| Crystal | Space group | System | Functional | Remark | Result |
|---|---|---|---|---|---|
| MoIr8 | I4/mmm | (100) surface, 16.3 Å film | HSE06 hybrid DFT | - | theoretical band-gap energy 0.00 eV |
| NbO-type tungsten mononitride | - | neutral hydrogen at an interstitial site, 48-atom cell | r²SCAN+rVV10+SOC | - | DOS near EF (about ±0.4 eV) 0.274 states/eV per atom |
| tetragonal YGeS | No. 139 | (100) face, 5.6 Å film | HSE06 hybrid DFT | doubtful: it includes the strain energy of another functional's geometry | surface formation energy 1.12 J/m² |
| YAlSi | P31m | neutral B interstitial, 27-atom cell | r²SCAN-L | - | DOS near EF (about ±0.4 eV) 0.386 states/eV per atom |
| tetragonal FeRuTi₆ | No. 139 | (100) face, 4.2 Å film | PET-OMat-S (machine-learned potential) | - | surface formation energy 1.60 J/m² |
| PtHfSe₂Te₂ | - | nanosheet | r2SCAN meta-GGA | doubtful | CBM depth below vacuum 4.71 eV |
| Rb2AgCl7 | C2/m | neutral Cl vacancy (next to 2 Cl), 40-atom cell | r2SCAN meta-GGA | - | net spin magnetic moment per cell 1 μB; highest spin moment of any atom 0.358 μB |
| monoclinic NbTaO₅ | No. 6 | - | DFT (PBEsol) | - | lattice parameter along the a axis 3.841 Å; b lattice parameter 3.855 Å; c lattice constant 6.775 Å |
| MgSb2F8 | - | neutral F vacancy (site 1 of 3) in a sheet, 33-atom cell | r2SCAN meta-GGA | doubtful | CBM depth below vacuum 2.68 eV |
| rhombohedral Y₃LaCa₃Te₈ | No. 166 | - | SCAN+rVV10 | - | DOS near EF (about ±0.4 eV) 0.325 states/eV per atom |
| monoclinic Y₄N₂Te₃ | No. 12 | (010) face, 8.1 Å film | HSEsol | - | CBM depth below vacuum 2.75 eV |
| orthorhombic Ga₂IrHf₅ | No. 69 | neutral hafnium vacancy defect (4-fold site), 32-atom cell | DFT (PBEsol) | - | DOS near EF (about ±0.4 eV) 0.986 states/eV per atom |
| tetragonal Ir₃Nb₂Mg | No. 123 | (101) face, 11.3 Å film | r2SCAN meta-GGA | - | DOS near EF (about ±0.2 eV) 0.623 states/eV per atom |
| B2 AlDy | - | - | PBEsol+U | - | theoretical band-gap energy 0.00 eV |
| Ru8Si3Ge | Pm | - | PET-OMat-S (machine-learned potential) | - | isotropic shear modulus μ (Hill approximation) 98.23 GPa; Young's modulus (Voigt–Reuss–Hill average) 260.5 GPa; largest normal-mode wavenumber at the simulation cell's Brillouin-zone center 367.5 cm-1; alloy formation enthalpy from the Pnma parent compounds Ru₂Si and Ru₂Ge 3.585 meV atom⁻¹; Poisson's ratio (Voigt–Reuss–Hill average) 0.326; longitudinal sound velocity vl (polycrystalline) 6.184 km s⁻¹ |
| SrPdZnGe2 | I-4m2 | - | WC | - | DOS near EF (about ±0.4 eV) 0.332 states/eV per atom |
| tetragonal Ni₂LaGeSb | No. 129 | (110) face, 8.6 Å film | r2SCAN meta-GGA | - | mean nearest-neighbour distance 2.550 Å; film thickness (nucleus to nucleus) 7.128 Å; minimum distance between any two atoms 2.331 Å |
| RaCoO6At | P312 | (11-20) surface, 10.4 Å film | SCAN+rVV10 | doubtful: it includes the strain energy of another functional's geometry | surface formation energy 0.97 J/m² |
| 1T-niobium(IV) sulfide | - | - | LAK | - | DOS near EF (about ±0.4 eV) 0.507 states/eV per atom |
| Sn2Ge3SiN8 | R3m | neutral H interstitial, 28-atom cell, from the pure elements | AM05 | doubtful: it includes the strain energy of another functional's geometry | E_form 1.35 eV |
| Nb2Mo2CN3 | P2/m | (110) surface, 7.6 Å film | r2SCAN meta-GGA | - | DOS near EF (about ±0.2 eV) 0.525 states/eV per atom |
| Zr3AlC2 MAX phase | P63/mmc | Ge substituting for C, 25% Ge | DFT (PBEsol) | - | DOS near EF (about ±0.4 eV) 0.449 states/eV per atom |
| NaAgF2 | C2/m | (100) surface, 8.2 Å film | r2SCAN meta-GGA | - | surface formation energy 0.26 J/m² |
| monoclinic Rh₂YLaGe₄ | No. 12 | tin-on-germanium substitution (site 2 of 3), 1 in 16 | r2SCAN meta-GGA | - | DOS near EF (about ±0.4 eV) 0.394 states/eV per atom |